Simulation summary

At the r2SCAN level, TaAlCa<sub>2</sub>O<sub>6</sub> in C2/m shows a formation energy of -3.36 eV per atom. At the r2SCAN level, In<sub>9</sub>Ni<sub>2</sub>Ca in P6/mmm shows a formation energy of -0.18 eV per atom. At the r2SCAN level, NbCeRbO<sub>5</sub> in C2/c shows a formation energy of -3.01 eV per atom. At the r2SCAN level, Ba2Au3Sn4Sb in P-4m2 shows a formation energy of -0.57 eV per atom.